Computed values

Compound & Case & Functional & Remark & Length of the new Si-C bond in the product [Å] & Length of the new O-C bond in the product [Å] \\
\hline
amorphous SiO2 with 4.1 F per nm² & etch step (*O)2SiF2 + CF2(g) → (*O)SiF2-CF2-*O (CF2 inserting into the Si-O back bond; once the site has reacted with 1 HF), at a site with one Si that starts bonded to F at 1.56, F at 1.57, O at 1.60 and O at 1.60 Å, whose 1.60 Å bond breaks, 1.45 nm² cell & r²SCAN+rVV10 & one patch of a glass that a learned potential made; one site of one small amorphous model; the surface is metastable, as it has a lower form & 1.89 & 1.37 \\